compound; space group; case; method; remark; result
added chlorine atom in amorphous WN; -; in one cell, at the most stable site, with nearby atoms W 2.43, W 2.58, N 2.79 Å away, without zero-point energy; PBEsol on rescaled r²SCAN geometries; "not checked against measurements; a most stable site has a host atom moved to another place, and a lower one may have been missed; a learned potential made the glass"; solution energy per atom at the most stable site relative to Cl2 gas -0.17 eV
amorphous mixed oxide of indium, gallium and zinc in the atomic proportions 1:3:2; -; "Ga atom (neighbours O at 1.82, 1.82 and 1.83 Å; nearest metal Zn at 2.84 Å; 1.92 Å from the defect) with the most spin in its sphere at an O vacancy (charge +1; the missing O was bonded to 2 Ga and 1 Zn; nearest metals Ga at 1.8 Å, Ga at 1.9 Å, Zn at 2.7 Å, Ga at 3.5 Å and Zn at 3.6 Å)"; LAK on r²SCAN geometries; "not checked against measurements; a learned potential made the glass; the isotropic part lacks core polarization; this form is never the stable one in HSE06"; "isotropic average Tr(A)/3 of the ⁶⁹Ga hyperfine tensor 943 MHz; ⁶⁹Ga hyperfine tensor principal component with the smallest absolute value 884 MHz; intermediate-magnitude principal value of the ⁶⁹Ga hyperfine tensor 890 MHz; ⁶⁹Ga hyperfine coupling Azz (largest-magnitude principal value) 1056 MHz"
α-aluminum oxide; -; Cd replacing Al (Cd(Al)), total magnetization (μB): 2 for q = +1, 1 for q = 0; HSE06; -; "(+/0) charge transition level above the VBM 0.95 eV; (+/0) charge transition level below the CBM 7.16 eV"
cubic iridium (Ir); Fm-3m; (111) intrinsic stacking fault; r²SCAN; rough; dilatation normal to the fault plane 0.01 Å